Calculations on Tl2HgGeSe4 (I-42m) with r2SCAN yield a high-frequency relative permittivity of 9.19.